Calculated properties

We ran r²SCAN on an H at an O vacancy site in amorphous In Mg oxide with In and Mg in the atomic ratio 5:1 (avg. over sites) (remark: a learned potential made the glass; not checked against measurements; the RPA puts such levels lower in energy; only 6 of 12 sites gave a value; leaves out sites that trap nothing, so probably too deep for the whole film; some of its traps are shallow in r2SCAN, and may ionise in a larger cell) and found that its transition level (+/−) below Ec is -1.19 eV and its Ec − E(+1/-1), both charge states taken after any downhill hop is -1.25 eV.

We ran HISS on nitrogen incorporated in place of oxygen in an amorphous oxide of In, Ga and Zn in the atomic ratio 4:1:1 (site: O, original bonds: O–In 2.04 Å, O–In 2.09 Å, O–In 2.12 Å) (remark: a learned potential made the glass; not checked against measurements, and a related check on crystals missed; one site in one model) and found that its transition level (+/−) below Ec is 0.54 eV.

We ran r²SCAN on an interstitial H atom in amorphous InGaSnZnO of composition In:Ga:Sn:Zn = 2:1:1:2 (average over samples) (remark: a learned potential made the glass; not checked against measurements; the RPA puts such levels lower in energy) and found that its energy below the CB edge at which the formation energies of the most stable +1 site and the most stable -1 site cross (hydride only for charge -1) is -1.24 eV.

When fluorine incorporated in place of oxygen in an amorphous oxide of In, Ga and Zn in the atomic ratio 1:3:2 (site: O, original bonds: O–Ga 1.87 Å, O–Ga 1.87 Å, O–Ga 1.88 Å) is calculated with DD-PBE0 (remark: a learned potential made the glass; not checked against measurements; one site in one model; one of its charges may have a lower form), the transition level (+/−) below Ec is -0.25 eV.